monoclinic SnIr$_{3}$Nb$_{3}$GeSi$_{2}$ [No. 6] / PET-OMat-S (machine-learned potential) / volume: 17.6 Å³/atom
rhombohedral SnBi$_{2}$SrO$_{6}$ [No. 155] / PBE / volume: 17.3 Å³/atom